DFT results

## amorphous SiO2 with 4.1 OH per nm², bis(ethylcyclopentadienyl)ruthenium adsorbed on a full inhibitor layer of (3-aminopropyl)triethoxysilane (bound by APTES + H* → SiC7H18NO2* + C2H6O; 1.4 per nm²), 1.45 nm² cell, gas at 10 Pa
transition-state theory on rev-vdW-DF2//r2SCAN+rVV10 results
remark: not checked against measurements; one patch of a glass that a learned potential made; the slab has a lower form; with estimated vibrations
log10 of the equilibrium fractional coverage by the intact molecule, ignoring reactions (250 °C): -7.7